Computed values

Calculations on the reaction MoO2Cl2 → MoO2Cl2* (between the inhibitors) at a full inhibitor layer of 2,2,6,6-tetramethyl-3,5-heptanedione (enol) (bound by Hthd → C11H19O2* + ½ H2; 1.7 per nm²) on bare TiN(100) slab (in-plane cell area 1.78 nm²) with optB88-vdW//r²SCAN+rVV10 (remark: not checked against measurements; its electronic state is in doubt) yield a reaction energy (from the separated reactants to the adsorbed products) of -3.48 eV.
With HSE06-D3(BJ)//r²SCAN+rVV10, we obtain for the reaction O-H* + HfCp(NMe2)3 → O-Hf(C5H5)(NMe2)2* + HNMe2 (HfCp(NMe2)3 = (cyclopentadienyl)tris(dimethylamido)hafnium) at a full inhibitor layer of 1-octanethiol (bound by OctSH + OH* → C8H17S* + H2O; 4.2 per nm²), less one molecule per cell, on a-HfO<sub>2</sub> with a surface OH coverage of 6.7 per nm² (in-plane cell area 1.19 nm²) (remark: not checked against measurements; a spectator ligand has slipped on or left its metal; a surface atom is drawn up, over an unknown barrier; one patch of a glass that a learned potential made) a reaction energy (from the separated reactants to the adsorbed products) of 0.84 eV.